We ran HSE06 on Mg3NbIr4 (I41/amd) and found that its mean density of states in a window of roughly ±0.4 eV centred on EF is 0.239 states/eV per atom.

We ran r2SCAN on BiZrBa2O6 (P21/c, no. 14) (remark: doubtful) and found that its mean density of states in a window of roughly ±0.4 eV centred on EF is 0.193 states/eV per atom.

We ran HSE06 on Fe14AlSn (Cmmm) (-2% biaxial strain in the (010) plane) and found that its mean density of states in a window of roughly ±0.4 eV centred on EF is 0.336 states/eV per atom, its spin polarisation near the Fermi level is -46.18 % and its largest on-site spin moment is 3.014 μ_B.

We ran HSE06 on Bi2In6Ti15As (Fmmm, no. 69) and found that its mean density of states in a window of roughly ±0.4 eV centred on EF is 0.507 states/eV per atom.

We ran r2SCAN on CoRuSi4 (R-3m, no. 166) and found that its mean density of states in a window of roughly ±0.4 eV centred on EF is 0.373 states/eV per atom.

We ran r2SCAN on AuMn3V2 (P63/mmc, no. 194) and found that its mean density of states in a window of roughly ±0.4 eV centred on EF is 1.004 states/eV per atom, its G_VRH is 90.17 GPa, its aggregate Young's modulus Y (VRH) is 240.5 GPa, its elastic stiffness c11 is 386.6 GPa, its elastic stiffness c12 is 187.1 GPa and its elastic stiffness c13 is 165.7 GPa.

We ran PBEsol on NbYN2 (P-6m2, no. 187) and found that its mean density of states in a window of roughly ±0.4 eV centred on EF is 0.302 states/eV per atom and its relative energy E_rel (reference: P63/mmc ordering) is 163.6 meV/atom.

When Pd3Bi2Se2 (C2/m) (+1.5% uniaxial strain along [001]) is calculated with BLYP, the mean density of states in a window of roughly ±0.4 eV centred on EF is 0.337 states/eV per atom.